Computed values

HSE06 predicts that As substituting for S (6-fold site) in RbKAu2S2 (Amm2) (1 in 8) has a calculated largest gap near EF of 1.455 eV, a calculated gap between the highest occupied and lowest unoccupied levels of 1.208 eV, a net μ_spin per cell of 1 μB and a largest on-site spin moment of 0.354 μB.
mBEEF predicts that an In_Ti center in CaTiF6 (R-3) (substitution level 1/4) has a calculated largest gap near EF of 5.310 eV and a calculated gap between the highest occupied and lowest unoccupied levels of 0.000 eV.
PBEsol predicts that ZrPtGe (Pnma) has a ΔEf of -1.06 eV per atom.
r²SCAN+D4 predicts that a V_Au (q = 0) center (12-fold site) in Au4Ag3Al (P4/mmm) (periodic cell with 32 atoms) has a density of states N(E) averaged over approximately EF ± 0.4 eV of 0.273 states/eV per atom.
r2SCAN predicts that a P_C center in Sc4GeC2Bi (P-6m2) (substitution level 1/8) has a unit-cell edge length a of 3.439 Å, a c of 14.26 Å, an average distance from the dopant site to its 6 nearest neighbors of 2.487 Å and a lattice volume change on a per-atom basis of 2.500 %.
SevenNet-l3i5 (machine-learned potential) predicts that the Pd5Au4Ag2(100) surface (P-1) (4.8-Å-thick slab) has a γ_surf of 1.34 J m-2.
r2SCAN gives Zn4Ge4TeSe3 (P3m1) a ΔEf of 0.03 eV per atom.
MACE-MPA-0 (machine-learned potential) predicts that a Cd_In center (next to 2 As and 2 P) in In3Ga2P4As (I-4m2) (substitution level 1/9) has a ΔE_sub of 0.19 eV.